Simulation summary

Formula  Space group  System  Theory  Remark  Result
low-cristobalite SiO2(101) (single-silanol coverage: 4.9 nm⁻²)  -  band of the bend of OH bonded to Si (mixed with the Si-O stretch of OH bonded to Si; motion of the slab's own bonds; the lower in wavenumber of 2 such; one mode per cell) at the reacting site before the step Hf-O-H* + ZnEt2 → Hf-O-ZnEt* + C2H6 (earlier: HfCl4 binds at O-H and loses Cl as HCl, then H2O replaces the grafted group's Cl with OH, releasing HCl (three times)), 1.6 nm² cell  r2SCAN+rVV10  not checked against measurements  infrared intensity (per cell, field normal to the surface) 81 km/mol
bixbyite O3Y2  -  zirconium–germanium defect pair (Zr_Y–Ge_Y), charge 0, on the Y site with 6 O at 2.28 Å and the Y site with 6 O at 2.25 to 2.33 Å, atom: Ge with 3 O at 2.00 to 2.06 Å, part of the defect  HSE06 ΔSCF on r2SCAN geometries  such values missed their lab check  core-level Ge 2p binding-energy shift (relative to Ge on Y's site at charge +1) -1.57 eV
the aqueous cleavage of the Si-C bond of SiF3-CH2F (a cluster model of a low-k film, as made or after a plasma) by water  -  3 further explicit waters, in pure water, an alternative to the lowest path found, associative path  ωB97M-V/SMD//B3LYP-D4  this method missed its lab check; rough, as a constrained structure stands in for a saddle  Gibbs energy barrier at 25 °C (largest rise from the reactants or any minimum reached first) 133.6 kJ/mol
intermetallic NiAl  Pm-3m  atomic carbon adsorbed on the (110) surface, unreconstructed, with the step along [1-11], on the vicinal (5 4 -1) surface with terraces 10.5 Å wide, one C per 9.9 Å of step, with C at the step, bonded to 1 Ni of the step's edge, 1 Ni of the terrace, 1 Al of the step's edge and 1 Al of the terrace  RPBE on rescaled PBEsol geometries  not checked against measurements  energy relative to its best terrace site 0.09 eV
CSi  F-43m  interstitial Al at the core of the 90° Shockley partial dislocation with C core atoms, Burgers vector 1/6⟨112⟩, line along ⟨110⟩, glide plane (111), core structure: glide set, with the double-period reconstruction, one defect per 12.3 Å of line  r²SCAN  this method missed its lab check in Si  binding energy to the dislocation (positive if they attract, Fermi level at mid-gap, charge +1 at the core and +3 in the bulk) 2.82 eV; binding energy to the dislocation (positive if they attract, charge +3) 1.70 eV
reaction Cu(acac)2(g) + 2 Al(CH3)3(g) → Cu(s) + 2 Al(acac)(CH3)2(g) + 2 CH3(g)  -  acac: acetylacetonate  ωB97M-V with measured sublimation enthalpies  this method missed its lab check  reaction enthalpy at 298 K -1.67 eV
RhCl(PF3)2* + Al* → Rh(PF3)2* + AlCl* step on the (100) surface of Rh  -  -  r2SCAN+rVV10//rev-vdW-DF2  this method puts whole depositions too far uphill; a bond is so stretched that an adsorbate may be little more than its pieces; a ligand is bound by another atom than usual  reaction energy (each species adsorbed separately) -0.55 eV
InGaZnO4 in non-crystalline form  -  reaction Ga-O + H2O → Ga-OH + H-O of one molecule with one Ga-O bond, lowest found in a search over such bonds  r2SCAN+rVV10  this method missed its lab check on reaction energies; a learned potential made the glass; the search is unsure in glasses with a metal; the attacked bond doesn't fully break  reaction energy (from the free gas and the empty glass, negative if favourable) -0.90 eV
wurtzite AlN  P63mc  zinc–hafnium defect pair (Zn_Al–Hf_Al), in its lowest form at each charge  HSE06  not checked against measurements  transition level above the valence band top at a hydrostatic volume change of -1.5% (+1/0) 0.398 eV; transition level above the valence band top at a hydrostatic volume change of +1.5% (+1/0) 0.411 eV; transition level above the valence band top at -2% biaxial strain in the (001) plane (+1/0) 0.462 eV; transition level above the valence band top at +2% biaxial strain in the (001) plane (+1/0) 0.328 eV; transition level above the valence band top at -1% strain under uniaxial stress along [100] in the most favourable orientation (+1/0) 0.418 eV; transition level above the valence band top at +1% strain under uniaxial stress along [100] in the most favourable orientation (+1/0) 0.389 eV
InAlP2 (P-4m2) with C on 1.56% of the P sites (3.4×10²⁰ cm⁻³)  -  ordered alloy, periodic array of neutral dopants, at the undoped r2SCAN lattice, no spin-orbit coupling  LAK on r2SCAN geometries  the same calculation in HSE06 missed its lab check  optical effective mass of the holes 0.650 m_e; unscreened plasma energy 0.850 eV
interstitial O in amorphous In-Ga oxide (In:Ga = 2:1)  -  at a site where it rests at charge 0 as a peroxide ion, with O bonded to Ga at 2.07 Å, In at 2.31 Å, In at 2.55 Å, and O bonded to In at 2.14 Å, In at 2.19 Å  DD-PBE0  a learned potential made the glass; not checked against measurements, and a related check on crystals missed; one site in one model  transition level below conduction band (0/-2) 1.13 eV
amorphous phase of In-Ga-Zn-O with 1:3:2 cation stoichiometry  -  O atom (bonded to 2 In and 1 Ga at 1.84 to 2.25 Å), defect-free, quenched sample 8  r²SCAN  such values missed their lab check; a learned potential made the glass  quadrupole coupling C_Q of ¹⁷O 5.16 MHz; field-gradient asymmetry η 0.37
rutile GeO2  -  molybdenum interstitial (Mo_i)  r2SCAN with HSE06 band edges  a lower state may be missing; a further charge may be stable  highest stable charge 6 e; lowest stable charge 1 e
CH2CHCH_ad on the RhAl(110) facet terminated by both Al and Rh in the presence of 11.9 preadsorbed aluminum atoms per nm²  -  1.01 nm² cell  optB88-vdW//rev-vdW-DF2  the same calculation in rev-vdW-DF2 missed its lab check on clean surfaces  formation energy (against CH4(g) and H2(g)) 2.69 eV; change in adsorption energy from the clean surface (positive if weaker) -0.57 eV
monoclinic HfO2  P21/c  titanium–barium defect pair (Ti_Hf–Ba_Hf), charge -1, spin 1/2, about C1 symmetry, nucleus: O with 3 Hf at 2.05 to 2.11 Å, 2.59 Å from the atom with the most spin  r2SCAN on HSE06 geometries  this charge is never the stable one  quadrupole coupling eQVzz/h of ¹⁷O -0.53 MHz; net spin on the atom (in its Voronoi cell) 0.033 electrons
clean GaN(10-10)  -  recoil ejection of Ga from the surface, kick 25° from the outward normal at a random open azimuth to the Ga atom, which has 3 Ga-N bonds to the surface and lies 0.26 Å below the highest atom, 0.99 nm² cell at 0 K, one trajectory after a recoil of 10.73 eV  r2SCAN molecular dynamics  -  kinetic energy of the Ga along the normal (at 105.38 fs) 1.79 eV; kinetic energy of the Ga along the normal (at 130.64 fs) 1.36 eV